Computed values

At the PET-MAD-S 1.6 (machine-learned potential) level, ordered Sn₁.₅Ge₁.₅N₄ (R3̄m) shows a lowest zone-center optical phonon frequency (negative if imaginary) of 135.0 cm^-1, an average κL at 300 K of 28.95 W m⁻¹ K⁻¹, a lattice thermal conductivity κ⊥ (normal to c) at 300 K of 25.48 W m⁻¹ K⁻¹, a c-axis lattice thermal conductivity at 300 K of 35.90 W m⁻¹ K⁻¹ and a mean phonon thermal conductivity κph at 300 K, excluding phonon-isotope scattering of 30.85 W m⁻¹ K⁻¹.
At the GGA-PBEsol level, ordered ZnS₀.₇₅Se₀.₂₅ (Pmm2) (remark: without LO-TO splitting) shows a highest Γ-point phonon frequency of 328 cm^-1.
According to DFT-LDA, ZnAsP (I2₁2₁2₁) has a reciprocal of the direction-averaged inverse hole effective mass of 0.211 m_e.
According to SevenNet-l3i5 (machine-learned potential), BaIn2O4 (I41/amd) has a lowest zone-center optical phonon frequency (negative if imaginary) of 93.51 cm^-1.
According to HSE, nickel digermanide (NiGe₂) (Pnnm) has a speed of sound (shear waves, polycrystal) of 2.888 km s⁻¹ and a Debye temperature from elastic constants of 386.9 K.
According to HSE, MgCu₂S₂ (R3̄m) (keeping the MgCu₂Se₂ lattice) has an average nearest-neighbor distance of 2.467 Å and a S-site bond length averaged over the 7 nearest neighbours of 2.627 Å.
At the r²SCAN level, Rb₃Cr₃TeS₅ (Cm) (remark: doubtful) shows an average electron effective mass of 0.57 m_e.
According to vdW-DF3-opt1, In3B2NP4 (R3m) has a calculated band gap of 0.00 eV.